Tm<sub>2</sub>Fe<sub>2</sub>Br (P6<sub>3</sub>/mmc, #194)
functional: r2SCAN
K<sub>0</sub>: 68 GPa

Gd<sub>2</sub>Th<sub>2</sub>UO<sub>10</sub> (C2/m, #12)
functional: HSE06
computed minimum direct energy gap: 3.47 eV